Simulation summary

PBEsol run on orthorhombic Cu2MnSiSe2Te2 (Fmm2) finished: θD from the mean sound velocity = 232.4 K
PBEsol run on tetragonal CsRbCa2As2 (P4mm) finished: θD from the mean sound velocity = 179.2 K
HISS run on tetragonal TaZnGaSi (I-4m2) finished: θD from the mean sound velocity = 430.1 K
PBEsol run on Ge3HfO8 (C2/m) finished: θD from the mean sound velocity = 627.9 K
PBEsol run on MgCd5Se2Te4 (P3m1) finished: θD from the mean sound velocity = 165.3 K
MACE-MPA-0 (machine-learned potential) run on orthorhombic Al3NP2 (Imm2) finished: θD from the mean sound velocity = 594.8 K
PBEsol run on rhombohedral KLi6AsO6 (R-3m) finished: θD from the mean sound velocity = 671.2 K
PBEsol run on tetragonal TiPtCu2 (I4/mmm) finished: θD from the mean sound velocity = 352.3 K
WC run on tetragonal TaPt (P4/mmm) finished: θD from the mean sound velocity = 334.4 K
PBEsol run on tetragonal HfPtAgCu (I-4m2) finished: θD from the mean sound velocity = 249.0 K
HSE06 run on monoclinic YScC (P2/m) finished: θD from the mean sound velocity = 391.7 K
LDA run on tetragonal Ir2GaAl (P4/mmm) finished: θD from the mean sound velocity = 302.8 K
GFN1-xTB (tight binding) run on Ge3Si2C (I-4m2) finished: θD from the mean sound velocity = 391.9 K
PBEsol run on orthorhombic GeTiO4 (Cmmm) finished: θD from the mean sound velocity = 750.1 K
r2SCAN run on Ge3C (R-3m) finished: θD from the mean sound velocity = 437.5 K
PET-OMAD-S (machine-learned potential) run on monoclinic Ir2RhTe3S6 (C2/m) finished: θD from the mean sound velocity = 223.3 K
PBEsol run on rhombohedral KNaSr2Br6 (R3) finished: θD from the mean sound velocity = 137.2 K
PBEsol run on CaCuZn2 (R3m) finished: θD from the mean sound velocity = 289.2 K
PBEsol run on trigonal KLiBe2As2 (P-3m1) finished: θD from the mean sound velocity = 376.8 K
HSE03+SOC run on rhombohedral NaBiSn2O6 (R3) finished: θD from the mean sound velocity = 437.2 K
PBEsol run on orthorhombic Hf2PdSi2 (Immm) finished: θD from the mean sound velocity = 401.9 K
BEEF-vdW run on rhombohedral MgBiO3 (R-3) finished: θD from the mean sound velocity = 423.4 K
PBEsol run on orthorhombic NiAgSn8 (C222) finished: θD from the mean sound velocity = 197.5 K
PET-OMat-S (machine-learned potential) run on monoclinic In3GaAsSb3 (Pm) finished: θD from the mean sound velocity = 199.6 K